Simulation summary

DFT-HSE06 gives Rh2Cd3AuZn6 in I4mm a calculated bandgap of 0.00 eV.

DFT-r2SCAN predicts that tetragonal KLiMgSe2 in No. 119 has an effective mass of electrons of 0.26 m0.

DFT-PBEsol predicts that hexagonal KBC in No. 187 has an average volume per atom of 11.4 Å3/atom.

DFT-r2SCAN gives rhombohedral Au in No. 166 a room-temperature resistivity of 3.6 μΩ-cm. Measurements on Au (Fm-3m) find a resistivity of 2.19 μΩ cm (annealed).

DFT-PBEsol predicts that orthorhombic CdZnSnO4 in No. 74 has an effective mass of electrons of 0.18 m0.

DFT-PBEsol gives tetragonal RbKCdTe2 in No. 119 a hole effective mass (harmonic mean over directions) of 0.491 m0, a polycrystalline shear modulus in the Voigt-Reuss-Hill approximation of 4.69 GPa, a Hill-averaged Young's modulus of 12.80 GPa, an elastic stiffness c11 of 27.39 GPa and an elastic stiffness c12 of 14.25 GPa.

DFT-HSE06 gives HfZrAg10 in I4/mmm a DOS near EF (about ±0.4 eV) of 0.459 states/eV per atom and a ΔH_mix relative to ZrAg5 (P4/mmm) and HfAg5 (P4/mmm) of -0.733 meV atom⁻¹.

HSE03 predicts that orthorhombic YZnPtGe2 in No. 22 has an average volume per atom of 18.0 Å3/atom.

DFT-PBEsol gives rhombohedral ordered Cs0.5K0.5InCl3 in No. 146 a low-frequency dielectric constant of 11.9.

GAM gives rhombohedral ordered InSe0.5S0.5 in No. 160 (remark: doubtful: it relaxed to a cell whose proportions differ from the given one's by over 8%) an effective mass of electrons of 0.13 m0.

WC predicts that cubic diamond (C) (+3% (110) biaxial strain, out-of-plane dimension fixed) has a calculated bandgap of 3.74 eV. In the lab, unstrained C (diamond, Fd-3m) shows a band gap of 5.45 eV.

DD-RSH-CAM gives hexagonal Mg3BN3 a calculated bandgap of 3.50 eV.

MS2 predicts that cubic LiHfIrPb in No. 216 has a calculated bandgap of 1.19 eV.

DFT-r2SCAN gives cubic Y6Al2O in No. 225 a ΔHf of -0.90 eV/atom.

DFT-PBEsol predicts that trigonal BaBePH in No. 156 has a bulk modulus B0 of 64 GPa.

DFT-r2SCAN predicts that trigonal TiSi2C3 in No. 156 (lattice parameters set to TaSi2C3 values) has a mean NN distance of 1.936 Å and a mean Ti-site bond distance (CN = 4) of 2.037 Å.